[r2SCAN+rVV10] Sn2SbSe (space group P4/mmm): unscreened Drude plasma energy = 5.38 eV, minimum unscreened plasma energy over polarizations = 5.20 eV, energy of the lowest plasmon mode = 15.24 eV, LSPR quality factor −ε′/ε″ (λ = 633 nm) = 0.58, solar absorptance αs (opaque) = 30 %, daylight transmission at 10 nm thickness = 13 %
[r2SCAN] LaCuAl4 (space group Cmcm): unscreened Drude plasma energy = 4.21 eV, minimum unscreened plasma energy over polarizations = 3.83 eV, energy of the lowest plasmon mode = 14.07 eV, LSPR quality factor −ε′/ε″ (λ = 633 nm) = 0.14, solar absorptance αs (opaque) = 35 %, daylight transmission at 10 nm thickness = 14 %
[r2SCAN] Hf3ZrNi2 (space group Cmcm, No. 63): unscreened Drude plasma energy = 2.24 eV, minimum unscreened plasma energy over polarizations = 2.00 eV, energy of the lowest plasmon mode = 16.35 eV, LSPR quality factor −ε′/ε″ (λ = 633 nm) = 0.32, solar absorptance αs (opaque) = 35 %, daylight transmission at 10 nm thickness = 23 %
[r2SCAN] Ba2In3Al4Sn (space group P-4m2, No. 115): unscreened Drude plasma energy = 4.55 eV, minimum unscreened plasma energy over polarizations = 1.81 eV, energy of the lowest plasmon mode = 11.30 eV, solar absorptance αs (opaque) = 38 %, daylight transmission at 10 nm thickness = 15 %, hyperbolic bandwidth = 0.17 eV
[r2SCAN+rVV10] Ba4PI3 (space group Cmmm, No. 65): unscreened Drude plasma energy = 2.69 eV, minimum unscreened plasma energy over polarizations = 2.61 eV, energy of the lowest plasmon mode = 1.69 eV, width of the transparent window on the high-energy side of the plasmon = 0.48 eV, solar absorptance αs (opaque) = 65 %, daylight transmission at 10 nm thickness = 85 %
[r2SCAN] AcPdSbH (space group P3m1, No. 156): unscreened Drude plasma energy = 3.89 eV, minimum unscreened plasma energy over polarizations = 3.13 eV, energy of the lowest plasmon mode = 1.91 eV, width of the transparent window on the high-energy side of the plasmon = 0.00 eV, solar absorptance αs (opaque) = 55 %, daylight transmission at 10 nm thickness = 63 %
[r2SCAN] Mn6GaGe (space group P-6m2, No. 187): unscreened Drude plasma energy = 2.98 eV, energy of the lowest plasmon mode = 16.41 eV, solar absorptance αs (opaque) = 45 %, daylight transmission at 10 nm thickness = 26 %, average interband ε₂ between 800 and 2500 nm = 38
[r2SCAN] Y3NS2 (space group Immm, No. 71): unscreened Drude plasma energy = 5.13 eV, minimum unscreened plasma energy over polarizations = 4.07 eV, energy of the lowest plasmon mode = 2.41 eV, width of the transparent window on the high-energy side of the plasmon = 0.00 eV, LSPR quality factor −ε′/ε″ (λ = 633 nm) = 0.90, solar absorptance αs (opaque) = 43 %
[r2SCAN] Ru2FeSi (space group P4/mmm, No. 123): unscreened Drude plasma energy = 4.99 eV, minimum unscreened plasma energy over polarizations = 2.34 eV, energy of the lowest plasmon mode = 20.46 eV, solar absorptance αs (opaque) = 44 %, daylight transmission at 10 nm thickness = 15 %, hyperbolic bandwidth = 0.37 eV
[r2SCAN] Sr2Cu3AuGe4 (space group P-4m2, No. 115): unscreened Drude plasma energy = 5.62 eV, minimum unscreened plasma energy over polarizations = 4.65 eV, energy of the lowest plasmon mode = 13.71 eV, LSPR quality factor −ε′/ε″ (λ = 633 nm) = 1.0, solar absorptance αs (opaque) = 34 %, daylight transmission at 10 nm thickness = 48 %
[r2SCAN] BaAg2Al (space group R-3m, No. 166): unscreened Drude plasma energy = 5.15 eV, minimum unscreened plasma energy over polarizations = 2.02 eV, energy of the lowest plasmon mode = 8.00 eV, LSPR quality factor −ε′/ε″ (λ = 633 nm) = 1.2, solar absorptance αs (opaque) = 36 %, daylight transmission at 10 nm thickness = 55 %
[r2SCAN] GdH2 (space group Fm-3m): unscreened Drude plasma energy = 3.64 eV, energy of the lowest plasmon mode = 15.55 eV, onset of interband transitions = 0.46 eV, solar absorptance αs (opaque) = 61 %, daylight transmission at 10 nm thickness = 66 %, average interband ε₂ between 800 and 2500 nm = 11
[r2SCAN] Ca3NiPd (space group P2_1/m, No. 11): unscreened Drude plasma energy = 2.63 eV, minimum unscreened plasma energy over polarizations = 2.42 eV, energy of the lowest plasmon mode = 7.12 eV, LSPR quality factor −ε′/ε″ (λ = 633 nm) = 0.63, solar absorptance αs (opaque) = 40 %, daylight transmission at 10 nm thickness = 41 %
[r2SCAN] ScTiB4 (space group P6/mmm, No. 191): unscreened Drude plasma energy = 5.32 eV, minimum unscreened plasma energy over polarizations = 5.11 eV, energy of the lowest plasmon mode = 21.36 eV, solar absorptance αs (opaque) = 49 %, daylight transmission at 10 nm thickness = 27 %, hyperbolic bandwidth = 0.00 eV
[r2SCAN] Ti3Ni5 (space group Ibam, No. 72): unscreened Drude plasma energy = 2.51 eV, minimum unscreened plasma energy over polarizations = 2.14 eV, energy of the lowest plasmon mode = 13.55 eV, solar absorptance αs (opaque) = 44 %, daylight transmission at 10 nm thickness = 16 %, hyperbolic bandwidth = 0.00 eV
[r2SCAN] ZnGa2Al (space group P4/mmm, No. 123): unscreened Drude plasma energy = 12.06 eV, minimum unscreened plasma energy over polarizations = 11.32 eV, energy of the lowest plasmon mode = 14.19 eV, LSPR quality factor −ε′/ε″ (λ = 633 nm) = 2.0, solar absorptance αs (opaque) = 9 %, daylight transmission at 10 nm thickness = 7 %
[r2SCAN] BaRh2Al3 (space group Cmcm, No. 63): unscreened Drude plasma energy = 3.20 eV, minimum unscreened plasma energy over polarizations = 2.99 eV, energy of the lowest plasmon mode = 12.11 eV, LSPR quality factor −ε′/ε″ (λ = 633 nm) = 0.38, solar absorptance αs (opaque) = 43 %, daylight transmission at 10 nm thickness = 35 %
[r2SCAN] Mg2Cu3Zn (space group R-3m, No. 166): unscreened Drude plasma energy = 7.60 eV, minimum unscreened plasma energy over polarizations = 7.31 eV, energy of the lowest plasmon mode = 12.24 eV, LSPR quality factor −ε′/ε″ (λ = 633 nm) = 1.5, solar absorptance αs (opaque) = 23 %, daylight transmission at 10 nm thickness = 34 %
[r2SCAN] Zn2In2Sn (space group P4/mbm): unscreened Drude plasma energy = 8.35 eV, minimum unscreened plasma energy over polarizations = 7.93 eV, energy of the lowest plasmon mode = 11.83 eV, LSPR quality factor −ε′/ε″ (λ = 633 nm) = 2.2, solar absorptance αs (opaque) = 11 %, daylight transmission at 10 nm thickness = 13 %
[r2SCAN] CoPtSi4 (space group P4/mmm, No. 123): unscreened Drude plasma energy = 5.12 eV, minimum unscreened plasma energy over polarizations = 4.58 eV, energy of the lowest plasmon mode = 20.86 eV, solar absorptance αs (opaque) = 48 %, daylight transmission at 10 nm thickness = 46 %, hyperbolic bandwidth = 0.00 eV
[r2SCAN] BaAu11Ga (space group C2/m, No. 12): unscreened Drude plasma energy = 4.58 eV, minimum unscreened plasma energy over polarizations = 4.09 eV, LSPR quality factor −ε′/ε″ (λ = 633 nm) = 0.89, solar absorptance αs (opaque) = 32 %, daylight transmission at 10 nm thickness = 36 %, hyperbolic bandwidth = 0.00 eV
[r2SCAN] Ba2YPt4Sn3 (space group P-4m2, No. 115): unscreened Drude plasma energy = 3.35 eV, minimum unscreened plasma energy over polarizations = 2.27 eV, energy of the lowest plasmon mode = 12.05 eV, LSPR quality factor −ε′/ε″ (λ = 633 nm) = 0.52, solar absorptance αs (opaque) = 46 %, daylight transmission at 10 nm thickness = 43 %
[r2SCAN+rVV10] Sr2SnSb2 (space group P4/mbm): unscreened Drude plasma energy = 3.64 eV, minimum unscreened plasma energy over polarizations = 3.54 eV, energy of the lowest plasmon mode = 12.45 eV, LSPR quality factor −ε′/ε″ (λ = 633 nm) = 0.03, solar absorptance αs (opaque) = 49 %, daylight transmission at 10 nm thickness = 34 %
[r2SCAN] Sc4NiAg3 (space group P4/mmm, No. 123): unscreened Drude plasma energy = 5.34 eV, energy of the lowest plasmon mode = 11.48 eV, LSPR quality factor −ε′/ε″ (λ = 633 nm) = 0.25, solar absorptance αs (opaque) = 41 %, daylight transmission at 10 nm thickness = 50 %, hyperbolic bandwidth = 0.00 eV